Calculated properties

r²SCAN run on PdNi₈V₂ (space group P1̄) finished: principal EFG component Vzz at the V site = -0.64 ×10²¹ V/m², asymmetry parameter of the electric field gradient at V = 0.46, magnitude of the V quadrupole coupling constant = 0.802 MHz, highest zero-field quadrupole resonance frequency of the V nuclei = 0.168 MHz, principal EFG component Vzz at the Pd site = 7.05 ×10²¹ V/m², asymmetry parameter of the electric field gradient at Pd = 0.45